Calculated properties

With PET-OMat-S (machine-learned potential), we obtain for AuBr₆Cs₂H (I4/mmm) a single-crystal elastic constant C11 of 12.01 GPa, a single-crystal elastic constant C12 of 11.43 GPa, a single-crystal elastic constant C13 of 2.92 GPa, a single-crystal elastic constant C33 of 13.66 GPa and a single-crystal elastic constant C44 of -1.54 GPa.
Calculations on C₂Cr₃HfN₂ (R3̄m) with PET-OMat-S (machine-learned potential) (remark: not the ground state) yield a single-crystal elastic constant C11 of 363.2 GPa, a single-crystal elastic constant C12 of 139.2 GPa, a single-crystal elastic constant C13 of 117.5 GPa, a single-crystal elastic constant C33 of 340.9 GPa and a single-crystal elastic constant C44 of -43.74 GPa.
Calculations on BaPdO3 (P63/mmc) with DFT (PBEsol) (remark: doubtful: the cell is unstable against strain in DFT) yield a single-crystal elastic constant C11 of 144.6 GPa, a single-crystal elastic constant C12 of 56.54 GPa, a single-crystal elastic constant C13 of 36.92 GPa, a single-crystal elastic constant C33 of 210.7 GPa and a single-crystal elastic constant C44 of -17.18 GPa.
With PET-OMat-S (machine-learned potential), we obtain for InLiS (R-3m) a single-crystal elastic constant C11 of 27.83 GPa, a single-crystal elastic constant C12 of 30.15 GPa, a single-crystal elastic constant C13 of 11.64 GPa, a single-crystal elastic constant C33 of 82.51 GPa and a single-crystal elastic constant C44 of 0.41 GPa.